Simulation summary

formula & symmetry & case & method & remark & ΔE_f [eV atom⁻¹] \\
\hline
monoclinic GaN6Sc3Y2 & C2/m, monoclinic & - & vdW-DF2 & doubtful: it includes the strain energy of another functional's geometry & -1.49 \\
Cu2Cd3HgGa2Se8 & C2 & - & PET-OMat-S (machine-learned potential) & - & -0.47 \\
monoclinic Cu3Ga2Y2 & C2/m, monoclinic & - & GGA-PBEsol & - & -0.44 \\
monoclinic Ni2Si2TiW & P2_1/m, monoclinic & - & optB86b-vdW & doubtful: it includes the strain energy of another functional's geometry & -0.61 \\
tetragonal Ag4ScY & P4/mmm, tetragonal & - & vdW-DF3-opt2 & doubtful: it includes the strain energy of another functional's geometry & -0.34 \\
Ta2S & P4/nmm & sheet, 1 layer & r2SCAN+SOC & doubtful: it includes the strain energy of another functional's geometry & -0.67 \\
ZrPt4HgAu3 & Fmm2 & - & GGA-PBEsol & - & -0.28 \\
tetragonal AlMg4Sn & P4/mmm, tetragonal & - & PET-MAD-S 1.6 (machine-learned potential) & - & -0.04 \\
MgTi5N6 & C2/m & - & HSE & doubtful: it includes the strain energy of another functional's geometry & -1.72 \\
tetragonal Al4NiSc2Si2 & I4/mmm, tetragonal & - & GGA-PBEsol & - & -0.60 \\
Ti3Pd4Sb4 & I-42m & - & GGA-PBEsol & - & -0.61 \\
hexagonal Co5Cu & P-6m2, hexagonal & - & MACE-MPA-0 (machine-learned potential) & - & 0.04 \\
Ta2CrFe3 & R-3m & - & mBEEF & doubtful: it includes the strain energy of another functional's geometry & -0.03 \\
monoclinic Ni6Rh3Ta2V & C2/m, monoclinic & - & r²SCAN & - & -0.38 \\
Hf3Zn2 & P4/mmm & - & HSE & doubtful: it includes the strain energy of another functional's geometry & -0.14 \\
monoclinic ordered In0.75Ga0.25Se & Pm, monoclinic & ultrathin sheet, 1L nanosheet & r2SCAN+D3(BJ) & - & -0.60 \\
rhombohedral GaNi2Y & R-3m, rhombohedral & - & rev-vdW-DF2 & doubtful: it includes the strain energy of another functional's geometry & -0.56 \\
monoclinic Cs4O4Ru & C2/m, monoclinic & - & BEEF-vdW & doubtful: it includes the strain energy of another functional's geometry & -1.25 \\
tetragonal Co12NiPtRh2 & I4/mmm, tetragonal & - & GGA-PBEsol & - & 0.03 \\
monoclinic HfS2Se2Te2Zr2 & Cm, monoclinic & - & rev-vdW-DF2 & doubtful: it includes the strain energy of another functional's geometry & -1.30 \\
hexagonal Mo2Ru3W & P-6m2, hexagonal & - & GAM & doubtful: it includes the strain energy of another functional's geometry & 0.12 \\
orthorhombic PbS2SeSn2 & Cmc2_1, orthorhombic & - & DFT-LDA & doubtful: it includes the strain energy of another functional's geometry & -0.43 \\
Ba4MgIn & P4/mmm & - & PET-MAD-S 1.6 (machine-learned potential) & - & -0.23 \\
orthorhombic ordered PbSe0.75Te0.25 & Fmmm, orthorhombic & - & GGA-PBEsol & - & -0.48 \\